When CsLu(SeO3)Br2 [P21/c] is calculated with HSE06, the formation energy per atom is -1.97 eV/atom. When CsInSi7Te12 [P1] (temperature: 300) is calculated with r²SCAN, the phonon thermal conductivity along the c axis at 300 K from r2SCAN Boltzmann transport calculations is 0.18 W/m·K. When BaPd$_{5}$Sb$_{4}$ [I$\bar{4}$] is calculated with r²SCAN, the shear modulus G is 15 GPa and the elastic modulus is 43 GPa. We ran PBEsol on Hf$_{3}$O [P$\bar{3}$1m] and found that its formation energy per atom is -1.39 eV/atom. When Ti5Si3C [P63/mcm] is calculated with r²SCAN, the net magnetization is 0.00 μ_B/atom. We ran Boltzmann equation in the hybrid HSE06 on CaCo$_{6}$O$_{12}$ [P$\bar{1}$] (temperature: 300) and found that its avg. phonon linewidth/frequency (300 K, BTE, HSE06) is 0.57 %. We ran r²SCAN+rVV10 on a (11$\bar{2}$0) slab of ITe$_{4}$ [R$\bar{3}$m] and found that its E$_{vac}$ − E$_{F}$ is 5.00 eV. We ran r²SCAN on a (112) slab of O$_{27}$Pt$_{8}$Y$_{8}$ [P$\bar{4}$m2] and found that its E$_{surf}$ is 1.31 J/m².